First-principles data

1. Zr8N2O (C2/m), (010)-oriented surface, 3.8 Å slab: HSE12s electronic DOS in a window of about ±0.2 eV centered on the Fermi energy 0.694 states/eV per atom
2. intermetallic Mg2Y3In (P4/mmm), (110)-oriented surface, 10.6 Å slab: v2-sregTM electronic DOS in a window of about ±0.2 eV centered on the Fermi energy 1.231 states/eV per atom
3. Rh2NiAl4 (R-3m), (0001) surface, 13.3 Å film: DFT-r2SCAN electronic DOS in a window of about ±0.2 eV centered on the Fermi energy 0.333 states/eV per atom
4. intermetallic NbW3Mo2 (Imma), (001)-oriented surface, 9.0 Å slab: optB88-vdW electronic DOS in a window of about ±0.2 eV centered on the Fermi energy 0.716 states/eV per atom
5. Ru3Ir (Imm2): DFT-PBEsol electronic DOS in a window of about ±0.2 eV centered on the Fermi energy 0.787 states/eV per atom, Fermi-surface average of vF 5.951 10⁵ m/s
6. HfZr2MoC4 (C2/m), (010) surface, 6.4 Å film: v2-sregTM electronic DOS in a window of about ±0.2 eV centered on the Fermi energy 0.366 states/eV per atom
7. intermetallic Pt3CuAl6 (P3m1), (11-20)-oriented surface, 4.2 Å slab: DFT-HSE06 (remark: doubtful) electronic DOS in a window of about ±0.2 eV centered on the Fermi energy 0.330 states/eV per atom
8. intermetallic Ru2CuAl3 (P4/nmm), (100)-oriented surface, 8.5 Å slab: r²SCAN+SOC electronic DOS in a window of about ±0.2 eV centered on the Fermi energy 0.466 states/eV per atom
9. CuSr2O2ClI (I4mm), (100)-oriented surface, 9.9 Å slab: BEEF-vdW electronic DOS in a window of about ±0.2 eV centered on the Fermi energy 0.365 states/eV per atom
10. Sm2SbO2 (I4/mmm): DFT-r2SCAN electronic DOS in a window of about ±0.2 eV centered on the Fermi energy 1.149 states/eV per atom, spin polarisation near the Fermi level 88.86 %, maximum local spin moment 4.959 μB
11. BaIrGa2 (R-3m), (11-20) surface, 12.8 Å film: DFT-r2SCAN electronic DOS in a window of about ±0.2 eV centered on the Fermi energy 0.563 states/eV per atom
12. yttrium indium carbide Y6In2C (Fm-3m), (111)-oriented surface, 5.6 Å slab: DFT-HSE06 electronic DOS in a window of about ±0.2 eV centered on the Fermi energy 1.099 states/eV per atom